Calculated properties

Q: What does vdW-DF-cx give for N-site Si (Si(N)) (site 3 of 3) in ordered Sc₀.₈Al₀.₂N (R-3m) (1 in 20) (remark: doubtful: it includes the strain energy of another functional's geometry)?
A: The energy of substitution is 7.98 eV.

Task: estimate the MACE-MPA-0 (machine-learned potential) result for Sn-site Sb (Sb(Sn)) (site 2 of 2) in ordered Sn₀.₅Ge₀.₂₅Si₀.₂₅O₂ (Cmm2) (1 in 4).
Answer: energy of substitution 1.22 eV

Q: What does optB88-vdW give for In-site Pb (Pb(In)) in ordered Sc₀.₇₅In₀.₂₅N (I4/mmm) (1 in 4) (remark: doubtful: it includes the strain energy of another functional's geometry)?
A: The energy of substitution is 2.28 eV.

Task: estimate the PET-MAD-S 1.6 (machine-learned potential) result for Sn-site Al (Al(Sn)) in SnZnAu₂Te₄ (I-42m) (1 in 4).
Answer: energy of substitution -0.94 eV

Task: estimate the DFT (PBE) result for N-site S (S(N)) (next to 3 Al and 3 Sc) in AlScYN₃ (P3m1) (1 in 12).
Answer: energy of substitution 0.87 eV

Q: What does SevenNet-l3i5 (machine-learned potential) give for Ru-site Pt (Pt(Ru)) in Co₃RuGeSi₃ (R3) (1 in 4)?
A: The energy of substitution is 0.06 eV.

Task: estimate the DFT (PBEsol) result for N-site O (O(N)) (site 1 of 3) in Hf₆CN₅ (P-3m1) (1 in 15) (remark: doubtful: it includes the strain energy of another functional's geometry).
Answer: energy of substitution -0.93 eV

Task: estimate the r²SCAN+D3(BJ) result for O-site N (N(O)) in TaK₂SbO₆ (Fm-3m) (1 in 24).
Answer: energy of substitution 5.36 eV

Task: estimate the PET-OMat-S (machine-learned potential) result for Nb substituting for Cr in CrC (Fm-3m) (1 in 16).
Answer: energy of substitution -0.16 eV

Task: estimate the SevenNet-l3i5 (machine-learned potential) result for Ti-site Zr (Zr(Ti)) (site 2 of 3) in Ti₃SrBa₂O₉ (P4mm) (1 in 6).
Answer: energy of substitution -0.61 eV

Task: estimate the DFT (PBE) result for Cd substituting for Ga in Sc2InGaO6 (R3) (1 in 4) (remark: doubtful: it includes the strain energy of another functional's geometry).
Answer: energy of substitution 3.61 eV

Q: What does r²SCAN+D3(BJ) give for Se-site I (I(Se)) (next to 1 Pt and 2 Sn) in PtSnS₂Se₂ (Pm) (1 in 8)?
A: The energy of substitution is 0.38 eV.

Task: estimate the DFT (PBEsol) result for In-site Pb (Pb(In)) (site 2 of 3) in ordered In₀.₆Ga₀.₄P₀.₆As₀.₄ (Cm) (1 in 9) (remark: doubtful: it includes the strain energy of another functional's geometry).
Answer: energy of substitution 1.35 eV

Task: estimate the r²SCAN+rVV10 result for O-site N (N(O)) in stishovite (silica) (1 in 16).
Answer: energy of substitution 4.70 eV

Task: estimate the DFT (PBEsol) result for Si-site Zn (Zn(Si)) (site 2 of 2) in ordered Ba₀.₇₅Sr₀.₂₅Si₂ (R32) (1 in 16).
Answer: energy of substitution 0.16 eV

Task: estimate the DFT (PBE) result for C-site N (N(C)) in Ti₃C₂F (P-4m2) (1 in 8) (remark: doubtful: it includes the strain energy of another functional's geometry).
Answer: energy of substitution -1.78 eV